Calculated properties

1. 4H-SiC [P63mc], B on Si's site next to Be on Si's site, 4H polytype, charge 0, spin 1/2, on the hexagonal site of Si and the hexagonal site of Si, about C1 symmetry, nucleus: Si with 4 C at 1.87 to 1.90 Å, 1.87 Å from the atom with the most spin: PBEsol on HSE06 geometries (remark: the cell is far too small for this state; the isotropic part lacks core polarization) isotropic hyperfine constant a(²⁹Si) 4.94 MHz, A$_{dip}$(²⁹Si) (A∥ = A$_{iso}$ + 2A_dip) -0.40 MHz